Computed values

1. tetragonal Hf₂Co₃NiSi₄ (No. 115), no spin: DFT-r2SCAN energy of formation -0.7 eV/atom
2. MnBe2C2 (P-3m1): r2SCAN+rVV10 density 4.28 g/cm³, energy above competing phases 145 meV/atom, cohesive energy 5.39 eV/atom, states at Fermi level 0.05 per eV per atom
3. rhombohedral LiEuTi₂O₆ (No. 146): DFT-r2SCAN volume 12 Å³/atom
4. MgBeF4 (I41/amd): DFT-r2SCAN energy of formation -3.6 eV/atom
5. Rb2LiLu(BO3)2 (P-3m1): DFT-HSE06 calculated least direct gap 5.78 eV, density 4.94 g/cm³
6. FeO2 (P42/mnm): DFT-r2SCAN largest atomic moment 2.93 μB, magnetisation 0.00 T, lead of parallel spins over the best other order -198.4 meV per magnetic atom
7. tetragonal Cs₂GeXeF₆ (No. 139): DD-RSH-CAM with spin-orbit coupling calculated band gap 10.3 eV
8. orthorhombic Sr₂NiH₂O₂ (No. 69): DFT-r2SCAN density 4.20 g/cm³, energy above competing phases 170 meV/atom, cohesive energy 4.22 eV/atom